Simulation summary

tetragonal K₂Sc₂Bi₂S (I4/mmm) by r2SCAN-L → density of states within about 0.2 eV of the Fermi level 0.195 states/eV per atom
tetragonal ZnSn₂Se₃ (I4/mmm) by PBEsol → density of states within about 0.2 eV of the Fermi level 0.144 states/eV per atom, shear modulus (Hill average) 15.55 GPa, Young's modulus (Hill average) 42.20 GPa, elastic constant C11 79.52 GPa, elastic constant C12 47.15 GPa, elastic constant C13 19.82 GPa
Sc2FeAlC (P4/mmm), at 3 GPa by MVS → density of states within about 0.2 eV of the Fermi level 0.495 states/eV per atom
tetragonal Cu₃Co₄Si (I4/mmm) by r2SCAN-L (remark: doubtful: it relaxed to a cell whose proportions differ from the given one's by over 8%) → density of states within about 0.2 eV of the Fermi level 0.911 states/eV per atom, spin polarisation near the Fermi level -58.75 %, largest spin moment on one atom 1.081 μB
cubic MoCr₄Al (F4̄3m), -0.75% uniaxial deformation along [110] by PBEsol → density of states within about 0.2 eV of the Fermi level 0.622 states/eV per atom, energy relative to the unstrained cell 0.641 meV/atom, uniaxial stress, positive in tension -2.186 GPa
FeCoNi4 (Pmmm) by r2SCAN → density of states within about 0.2 eV of the Fermi level 0.759 states/eV per atom, spin polarisation near the Fermi level -63.58 %, largest spin moment on one atom 2.986 μB
tetragonal Ti₂MoNi (P4/mmm) by LDA → density of states within about 0.2 eV of the Fermi level 0.890 states/eV per atom, mean Fermi velocity 2.920 10⁵ m/s
orthorhombic La₆GaPb₂ (Amm2) by PBEsol (remark: doubtful: it relaxed to a cell whose proportions differ from the given one's by over 8%) → density of states within about 0.2 eV of the Fermi level 0.969 states/eV per atom
trigonal Ti₆O (P3̄1m), +1% uniaxial deformation along [0001] by optB86b-vdW → density of states within about 0.2 eV of the Fermi level 0.802 states/eV per atom
tetragonal TiNb₄ (I4/m) by PBEsol → density of states within about 0.2 eV of the Fermi level 1.573 states/eV per atom
Ti₂InN MAX phase, under biaxial strain of -1.5% in the (0001) plane by PBEsol → density of states within about 0.2 eV of the Fermi level 0.476 states/eV per atom, energy relative to the unstrained cell 5.180 meV/atom, mean in-plane stress, positive in tension -4.248 GPa
hexagonal Hf₆Bi₂P (P6̄2m), using the Ti₆Bi₂P cell parameters by r2SCAN → density of states within about 0.2 eV of the Fermi level 0.566 states/eV per atom
Pt2Ni3Pb4 (P3m1), at 9 GPa by mBEEF → density of states within about 0.2 eV of the Fermi level 0.456 states/eV per atom
hexagonal Zr₃Ti₃Sn₂Ge (P6̄2m) by HSE06 → density of states within about 0.2 eV of the Fermi level 0.422 states/eV per atom
tetragonal Zr₄WMn₅ (P4/mmm) by PBEsol → density of states within about 0.2 eV of the Fermi level 0.900 states/eV per atom, spin polarisation near the Fermi level -33.42 %, shear modulus (Hill average) 64.14 GPa, Young's modulus (Hill average) 172.3 GPa, elastic constant C11 336.2 GPa, elastic constant C12 117.7 GPa
Ag2CuS2 (P21/c), at 4 GPa by WC → density of states within about 0.2 eV of the Fermi level 0.368 states/eV per atom